Calculated properties

MgFeSi₂O₆ [C2/c] was studied in r2SCAN+U, where its electron effective mass along a direction 7° from the reciprocal axis c* equals 0.42 m₀, its electron effective mass along b equals 0.45 m₀ and its effective mass of electrons at an angle of 7° to the crystallographic a axis equals 0.48 m₀. BaGeSe₃ [P2₁/c] was studied in r2SCAN+rVV10, where its electron effective mass at 4° from the normal to the bc plane equals 0.38 m₀, its electron effective mass at 4° from the c axis equals 0.84 m₀ and its electron effective mass along b equals 4.1 m₀. Within r2SCAN+rVV10, Cs₂Ag₂ZrSe₂S₂ [C2] is found to have an effective mass of electrons at an angle of 4° to the crystallographic a axis of 0.49 m₀ and a conduction-band effective mass normal to that direction of 0.72 m₀. OsBr₃Cl [Cc] was studied in r2SCAN+rVV10, where its electron effective mass along the c axis equals 3.3 m₀ and its electron effective mass along b equals 23 m₀. Rb₃Pm₂AcTe₆ [C2/m] was studied in r2SCAN+rVV10, where its electron effective mass along b equals 0.44 m₀, its effective mass of electrons at an angle of 5° to the crystallographic a axis equals 0.46 m₀ and its electron effective mass along a direction 5° from the reciprocal axis c* equals 0.71 m₀. Within DFT-r2SCAN, CaWON₂ [Pmc2₁] is found to have an effective electron mass in the a direction of 0.94 m₀, an electron effective mass along the c axis of 1.5 m₀ and an electron effective mass along b of 46 m₀. Within r2SCAN+rVV10, C₁₆H₁₂O [P1̄] is found to have an effective mass of electrons at an angle of 11° to the crystallographic a axis of 0.97 m₀, a me* at 3° from [011̄] of 3.1 m₀ and a me* at 10° from [11̄1̄] of 5.3 m₀. Na₂GaAlSe₄ [I4̄] was studied in r2SCAN+rVV10, where its electron mass m* in the basal (ab) plane equals 0.25 m₀ and its electron effective mass along the c axis equals 0.27 m₀. Within r2SCAN+rVV10, CsGaS2-mC16 [C2/c] is found to have an electron effective mass along a direction 5° from the reciprocal axis c* of 0.45 m₀, an effective mass of electrons at an angle of 5° to the crystallographic a axis of 0.77 m₀ and an electron effective mass along b of 6.5 m₀. Within DFT-r2SCAN, Na₄Sn₃F₁₀ [C2/c] is found to have an electron effective mass at 14° from the c axis of 1.3 m₀, an electron effective mass at 14° from the normal to the bc plane of 4.5 m₀ and an electron effective mass along b of 5.4 m₀. Within r2SCAN+rVV10, Tl2Sr3Cl8 [C2/m] is found to have an electron effective mass along b of 0.53 m₀, an electron effective mass along a direction 23° from the reciprocal axis c* of 0.63 m₀ and a me* along [101̄] of 0.78 m₀. C₁₈H₁₆N₂S₄ [P2₁/c] was studied in r2SCAN+rVV10, where its effective mass of electrons at an angle of 2° to the crystallographic a axis equals 4.2 m₀, its electron effective mass along b equals 7.0 m₀ and its electron effective mass along a direction 2° from the reciprocal axis c* equals 8.6 m₀. Within r2SCAN+U, Ca₂GaMoO₆ [P2₁/c] is found to have an electron effective mass along b of 1.3 m₀, an electron effective mass at 4° from the normal to the bc plane of 6.1 m₀ and an electron effective mass at 4° from the c axis of 12 m₀. Zr₂ON₂ [P1] was studied in DFT-r2SCAN, where its me* at 4° from [110] equals 0.62 m₀, its me* at 9° from [11̄0] equals 0.76 m₀ and its electron effective mass along a direction 9° from the reciprocal axis c* equals 0.78 m₀. Within r2SCAN+rVV10, Rb₂PrSmSe₄ [P2/m] is found to have an electron effective mass along b of 0.49 m₀, an effective mass of electrons at an angle of 4° to the crystallographic a axis of 0.50 m₀ and an electron effective mass along a direction 4° from the reciprocal axis c* of 0.74 m₀. Within DFT-r2SCAN, La₂LuRhO₆ [P2₁/c] is found to have an electron effective mass along a direction 2° from the reciprocal axis c* of 0.78 m₀, an effective mass of electrons at an angle of 2° to the crystallographic a axis of 2.0 m₀ and an electron effective mass along b of 2.0 m₀. La₃BiO₄Cl₄ [Amm2] was studied in DFT-r2SCAN, where its effective electron mass in the a direction equals 1.3 m₀, its electron effective mass along b equals 1.5 m₀ and its electron effective mass along the c axis equals 4.8 m₀. SrCuNb₂O₆F [I4̄m2] was studied in DFT-r2SCAN, where its electron mass m* in the basal (ab) plane equals 0.39 m₀. C11H11FN2O [P21] was studied in r2SCAN+rVV10, where its electron effective mass along b equals 1.3 m₀. MnSc₂NpO₈ [Cmmm] was studied in DFT-r2SCAN, where its electron effective mass along the c axis equals 1.3 m₀, its effective electron mass in the a direction equals 3.4 m₀ and its electron effective mass along b equals 4.6 m₀. Rb3LaAc2Te6 [C2/m] was studied in r2SCAN+rVV10, where its electron effective mass along a direction 3° from the reciprocal axis c* equals 0.66 m₀ and its conduction-band effective mass normal to that direction equals 0.50 m₀. Sb₂SeBr [R3̄m] was studied in r2SCAN+rVV10, where its electron mass m* in the basal (ab) plane equals 0.20 m₀ and its electron effective mass along the c axis equals 0.60 m₀. Within r2SCAN+rVV10, TlPbSeCl [R3m] is found to have an electron mass m* in the basal (ab) plane of 0.36 m₀ and an electron effective mass along the c axis of 0.79 m₀. Within r2SCAN+rVV10, Rb₂NaLiTe₂ [Ibam] is found to have an electron effective mass along b of 0.24 m₀, an effective electron mass in the a direction of 0.26 m₀ and an electron effective mass along the c axis of 0.27 m₀.